{"compound": "Zr₂AgZn₆", "space_group": "P6/mmm", "method": "r2SCAN meta-GGA", "unit-cell parameter a [Å]": 7.569, "c-axis length [Å]": 2.996, "density [g/cm3]": 7.624, "nearest-neighbor distance averaged over all atoms [Å]": 2.642, "shortest interatomic distance [Å]": 2.496}